Computed values

rhombohedral PbAl₂SnO₆ in No. 146 | PBE | bulk modulus K: 147 GPa
TeSe5 in C2 | rVV10 | bulk modulus K: 26 GPa
monoclinic TiZrSn₂S₈ in No. 12 | PET-OMat-S (machine-learned potential) | bulk modulus K: 38 GPa
CsPbCl2F in Cmmm | PET-MAD-S 1.6 (machine-learned potential) | bulk modulus K: 23 GPa
Sr3ZrTiRuO9 in P3m1 | MACE-MPA-0 (machine-learned potential) | bulk modulus K: 151 GPa
tetragonal CoNiCu₂ in No. 119 | EAM (force field) | bulk modulus K: 146 GPa
Ca4AsSbO in I4mm | SevenNet-0+D3(BJ) (machine-learned potential) | bulk modulus K: 52 GPa
HfSnS2Se2 in Pm | PET-OMAD-S+D3(BJ) (machine-learned potential) | bulk modulus K: 43 GPa
orthorhombic RhCuAg₂ in No. 65 | PET-OMat-S (machine-learned potential) | bulk modulus K: 128 GPa
tetragonal Hf₄Ni₄AlSn in No. 83 | MACE-MPA-0 (machine-learned potential) | bulk modulus K: 142 GPa
La2CoNi7Zn2 in P-6m2 | PET-OMat-S (machine-learned potential) | bulk modulus K: 122 GPa
trigonal CdMnTe₂ in No. 164 | MACE-MPA-0 (machine-learned potential) | bulk modulus K: 48 GPa; vs measured: Cd0.5Mn0.5Te (alloy, zincblende, F-43m): bulk modulus 40 GPa (ultrasonic)
luzonite AlGa₃As₄ in No. 215 | PBE | bulk modulus K: 63 GPa
monoclinic Sn₃SiS₈ in No. 12 | MACE-MPA-0+D3(BJ) (machine-learned potential) | bulk modulus K: 44 GPa
trigonal Ga₂Al₂N₃P in No. 156 | MACE-MPA-0 (machine-learned potential) | bulk modulus K: 134 GPa
tetragonal ScInN₂ in No. 123 | r2SCAN | bulk modulus K: 199 GPa
tetragonal B₂TaNbO₈ in No. 119 | MACE-MPA-0 (machine-learned potential) | bulk modulus K: 238 GPa
Au3CuIn2 in P4mm | SevenNet-0 (machine-learned potential) | bulk modulus K: 96 GPa
monoclinic YGaAlN₃ in No. 8 | MACE-MPA-0+D3(BJ) (machine-learned potential) | bulk modulus K: 162 GPa
SrPbZrTiO6 in Pmm2 | PBE | bulk modulus K: 102 GPa
tetragonal Hf₂SnSiO₈ in No. 119 | SevenNet-0+D3(BJ) (machine-learned potential) | bulk modulus K: 200 GPa
cubic In₄Sb₃P in No. 215 | MACE-MPA-0+D3(BJ) (machine-learned potential) | bulk modulus K: 48 GPa
Co3Pt5GeSi7 in Pm | MACE-MPA-0 (machine-learned potential) | bulk modulus K: 183 GPa
cubic Hg₄TeSe₃ in No. 215 | Stillinger-Weber (force field) | bulk modulus K: 49 GPa